compound; system; method; remark; reaction energy without zero-point or thermal corrections [eV]; Δ_rG at 200 °C, p_i = 1 bar for every gas [eV]; Δ_rG at 300 °C, p_i = 1 bar for every gas [eV]; Δ_rG at 400 °C, p_i = 1 bar for every gas [eV]
reaction MoO2F2(g) + 3/2 Si2H6(g) → Mo(s) + SiF2(g) + 2 SiO(g) + 9/2 H2(g); -; rev-vdW-DF2; this method missed its lab check, putting depositions too far uphill; 1.78; -1.41; -2.01; -2.62
the reaction Rh(cod)Cp(g) + 29 N2O(g) → Rh(s) + 13 CO2(g) + 11/2 H2(g) + 29 N2(g) + 3 H2O(g); cod: 1,5-cyclooctadiene; optB88-vdW//rev-vdW-DF2; this method missed its lab check, putting depositions too far uphill; -69.26; -85.78; -88.75; -91.78
reaction Ru(acac)3(g) → Ru(s) + 15/4 C2H4(g) + 6 CO(g) + 3/2 CH4(g); acac: acetylacetonate; RPBE//rev-vdW-DF2; this method missed its lab check, putting depositions too far uphill; 5.44; -3.12; -4.73; -6.31
Ir deposition reaction IrH(PF₃)₄ (g) + 1/8 (CH₃)₃CNH₂ (g) → Ir (s) + 4 PF₃ (g) + 1/2 CH₄ (g) + 1/8 NH₃ (g); -; rev-vdW-DF2; this method missed its lab check, putting depositions too far uphill; 1.68; -1.19; -1.74; -2.27
reaction of gaseous TiBr₄ with 4/3 Si₃H₈(g) to give solid TiSi₂, 2 SiBr₂(g) and 16/3 H₂(g); -; rev-vdW-DF2; this method missed its lab check, putting depositions too far uphill; 2.15; -0.79; -1.34; -1.89